Calculated properties

compound & space group & method & result \\
\hline
Zr6Ba2PCl17 & #87 & r2SCAN+rVV10 & average electron effective mass 21.00 mₑ \\
Zr3O & R32 & r²SCAN & mean atoms-in-molecules (AIM) basin volume for Zr 20.5 Å³; mean atoms-in-molecules (AIM) basin volume for O 10.3 Å³ \\
LuSeF & #62 & HSE06 & calculated direct band gap 4.25 eV; calculated band gap including spin-orbit coupling 3.85 eV \\
intermetallic V3Co5 & #65 & r²SCAN & mean atoms-in-molecules (AIM) basin volume for V 9.8 Å³; mean atoms-in-molecules (AIM) basin volume for Co 12.9 Å³ \\
cesium mercury cadmium fluoride (Cs3Hg2CdF9) & #164 & r²SCAN & average electron effective mass 0.41 mₑ \\
Cu3Sb & P63/mmc & r²SCAN & small-sphere absorption in water over the 400–700 nm range 16 μm²/μm³; small-sphere absorption in water over the 700–1350 nm range 3.1 μm²/μm³ \\
TbSmNBr3 & #12 & r2SCAN+rVV10 & electron mass parallel to the b-axis 0.83 mₑ; effective mass mn* for electrons 14° away from the a axis 1.4 mₑ; me* at 14° from the ab-plane normal 3.9 mₑ \\
intermetallic Hf2CuGa3 & #166 & r²SCAN & unscreened Drude plasma energy 3.75 eV; minimum unscreened ħω_p over polarizations 3.43 eV; energy of the lowest-lying plasmon 16.10 eV; solar absorptance of an opaque sample 46 %; fraction of daylight transmitted by a 10-nm-thick film 24 %; spectral width of the hyperbolic regime 0.00 eV \\
intermetallic La5Mg8Sn8 & #12 & r²SCAN & C46 4.1 GPa \\
NbCs2Cl4F2 & #12 & r2SCAN+rVV10 shifted to the HSE06 gap & refractive index at 589 nm in a direction 6° from the a axis 1.65; index of refraction for b-polarized light (589 nm) 1.74; refractive index at 589 nm for light polarized nearly perpendicular to the ab plane 1.74 \\
silver rhodium fluoride (Ag6RhF12) & #148 & r²SCAN & Ag atomic magnetic moment μ(Ag) 0.27 Bohr magnetons; Rh atomic magnetic moment μ(Rh) 0.27 Bohr magnetons \\
HfPd5Pt6 & P2/m & r²SCAN & interband ε2 averaged over 800–2500 nm 56 \\
C22H22O4 & P-1 & r2SCAN with spin–orbit coupling & SOC-induced valence-band spin splitting 0.00 meV; α (VB spin splitting) 0.00 eV Å; conduction-band spin splitting 0.00 meV; k-linear conduction-band spin-splitting coefficient 0.00 eV Å \\
PdCs2ClF3 & #38 & r²SCAN & average electron effective mass 3.40 mₑ \\
Cs5GeP3 & Pnma & r2SCAN+rVV10 & density of states effective mass for electrons 2.5 mₑ; effective density of states at the conduction band edge at 300 K 9.9e+19 per cm³; E_CB2 − E_CB1 0.00 eV; effective mass (holes) 3.2 mₑ; hole density-of-states effective mass 4.2 mₑ; Nv at 300 K 2.1e+20 per cm³ \\
TmB2C2 & P4/mbm & r²SCAN & Drude plasma frequency 5.27 eV; r.m.s. Fermi speed 7.88 ×10⁵ m/s; interconnect figure of merit ρλ 15.2 ×10⁻¹⁶ Ω m²; minimum unscreened plasma frequency 5.11 eV; largest principal plasma frequency 5.36 eV; best-axis ρλ 14.6 ×10⁻¹⁶ Ω m² \\